First-principles data

At the LAK on r²SCAN geometries level, the 24 Zn atoms in amorphous InGaZnO4 of low density (5.24 g/cm³) (defect-free, quenched sample 4) (remark: such values missed their lab check; a learned potential made the glass) shows a ⁶⁷Zn C_Q magnitude averaged over all sites of 25.1 MHz and a magnitude of the ⁶⁷Zn quadrupole coupling constant C_Q averaged over the 21 atoms with 4 O nearest neighbors of 22.3 MHz.